Calculated properties

When the (210) surface of Cs₄GeTe₄ (P4̄3n, No. 218) is calculated with r2SCAN+rVV10, the γ_surf is 0.25 J m-2.
When Ti₃NbC₄ (I4/mmm, No. 139) is calculated with r²SCAN, the atomic volume is 10.4 Å3/atom.
We ran r2SCAN+rVV10 on Y₂ZnGaGeAsO₂ (R3m, No. 160) and found that its compression modulus is 97 GPa.
When LaYSb2Se6 (Pmn21) is calculated with r²SCAN, the crystallographic density Dx is 5.70 g cm⁻³ and the E_coh is 4.05 eV atom⁻¹.
We ran r²SCAN on Hf₂BeB₃ (Fmmm, No. 69) and found that its atomic volume is 10.5 Å3/atom.
When Be₂GeO₄ (Pnma, No. 62) is calculated with r2SCAN, at 300 K with vibrations, the equilibrium volume at room temperature (r2SCAN + phonons) is 9.41 Å3/atom.
We ran strained cells' stresses (r2SCAN) on Tl₃Sc₃Te₂Se₄ (C2/m, No. 12) (temperature: 900, bands: hse06, carriers: electrons, doping: 19) and found that its longitudinal modulus used as AMSET input is 75 GPa.
We ran r²SCAN on the (100) surface of Ca₄Tb₂Pb₂CO (P4/mmm, No. 123) and found that its γ_surf is 1.05 J m-2.
We ran r²SCAN on Fe₃Co₂Ir₃ (P4/mmm, No. 123) and found that its atomic volume is 12.6 Å3/atom.
We ran r²SCAN on the (100) surface of sperrylite (platinum diarsenide) and found that its γ_surf is 1.23 J m-2.
When the (112) surface of TmS₂ (thulium disulfide) (P4/nmm, No. 129) is calculated with r2SCAN+rVV10 (remark: perhaps lowered by a distortion), the γ_surf is 0.79 J m-2.
When Y₅Mg₂In₁₅Sn₂N₂₄ (P3, No. 143) is calculated with r²SCAN, the net magnetization is 0.00 μB per atom.